Calculated properties

SevenNet-l3i5 (machine-learned potential) run on MgCo₆Ga₆ (P6/mmm) (remark: without LO-TO splitting) finished: ω_max(Γ) = 309 1/cm
RPBE run on Cd₃MgS₂Se₂ (P3m1) finished: formation energy from the elements = -0.84 eV atom⁻¹
B3LYP run on Ba₂ZrTiO₆ (Fm3̄m), at a pressure of 6 GPa finished: calculated minimum direct band gap = 4.260 eV
r2SCAN run on TlCdI₃ (thallium cadmium triiodide) (Cmcm) finished: density ρ = 6.179 g/cm³, mean nearest-neighbour (NN) spacing = 3.098 Å, lattice constant a = 4.395 Å, unit-cell parameter b = 14.89 Å, lattice constant c = 11.46 Å, mean bond length between the Cd site and its 6 nearest neighbours = 3.017 Å